Within hybrid DFT (HSE06), tetragonal HgCdS2 [No. 122] (remark: or more) is found to have a least vertical distance from the electrons' band to the next, near its edge, in HSE06 of 3 eV. Within hybrid DFT (HSE06), cubic HgGa2O4 [No. 227] (remark: or more) is found to have a least vertical distance from the electrons' band to the next, near its edge, in HSE06 of 3 eV. Within hybrid DFT (HSE06), In3GaN4 [Pmn21] (carriers: electrons) (remark: or more) is found to have a least vertical distance from the electrons' band to the next, near its edge, in HSE06 of 3 eV. cubic Hg7CdGa16O32 [No. 215] (carriers: electrons) was studied in hybrid DFT (HSE06) (remark: or more), where its least vertical distance from the electrons' band to the next, near its edge, in HSE06 equals 3 eV.